Calculated properties

wurtzite-kesterite CZSiS, point defect Au_Zn, 1/4 substitution | r²SCAN | lattice parameter along the a axis: 6.156 Å | b lattice parameter: 6.393 Å | c lattice constant: 9.600 Å | average distance from the dopant site to its 4 nearest neighbors: 2.460 Å | relative change in mean atomic volume: 0.949 %
Sc6AlGaO (F-43m) | r²SCAN | crystallographic density D_x: 3.746 g/cc | avg. NN distance r_NN: 2.386 Å | lattice parameter along the a axis: 8.786 Å | mean interatomic distance between gallium and its 12 nearest neighbouring atoms: 3.106 Å | mean interatomic distance between aluminum and its 12 nearest neighbouring atoms: 3.106 Å